ScAl7N8 (Cm), Zr on Al's site, an ordered alloy, on the 2a site with 4 N neighbours at a mean 1.91 Å
functional: r²SCAN
remark: the spin is unsure
unpaired-spin count for q = +1: 0.0
unpaired-spin count for q = 0: 1
Zr site-projected magnetic moment inside the PAW augmentation sphere, defect charge 0: 0.26 μ_B